Simulation summary

## CrMo₃C₂N₂(11-20) (space group P-3m1), 4.2 Å film
GGA-PBEsol results
remark: doubtful
surface energy γ: 3.29 J m-2

## Na₄MnNiCl₈ (space group P2/m)
HSE results
highest spin magnetic moment among all atomic sites: 4.494 Bohr magnetons

## bismuth selenide chloride (BiSeCl) (space group Pnma), (001)-oriented surface, 11.7 Å film
GGA-PBE results
valence band maximum below the vacuum level: 6.05 eV

## beta-Y2Si2O7 (space group C2/m)
PBE0@PBE results
calculated band gap: 7.48 eV

## Ta₃Ge₂Si₄ (space group C2)
GGA-PBE results
lattice parameter a: 4.874 Å
lattice constant b: 8.442 Å
c-axis length: 6.664 Å
ρ: 9.694 g/cm^3
average nearest-neighbor distance: 2.598 Å
conventional unit-cell parameter β: 90.09 deg

## FeCo₄(110) (space group I4/mmm), 3.5 Å film
GGA-PBE results
average nearest-neighbor distance: 2.381 Å
slab thickness between the outermost nuclei: 1.884 Å
smallest interatomic separation: 2.355 Å

## BiSi₃ (space group Im-3m)
r²SCAN results
volume per atom: 20.8 A^3/atom

## AlWMo (space group I4mm), (100) surface, 4.8 Å film
optB88-vdW results
work function: 3.76 eV

## Hf3CN2 (space group P21/m)
LAK results
density of states within about 0.4 eV of the Fermi energy: 0.240 states/eV per atom

## Sc₂Ge₂S₅ (space group P-3m1), freestanding sheet, 2 layers
r2SCAN+rVV10 results
calculated direct gap E_g,dir: 1.075 eV

## anti-CdCl2-type cesium monoxide, under +2% of biaxial strain in the (0001) plane
GGA-PBEsol results
lattice parameter a: 4.207 Å
c-axis length: 20.28 Å
measured: unstrained Cs2O (C19 (CdCl2 type), R-3m): a = 4.28 Å

## scandium orthoaluminate (ScAlO₃) (space group C2/m), (001)-oriented surface, 5.8 Å film
GGA-PBEsol results
valence band maximum below the vacuum level: 6.58 eV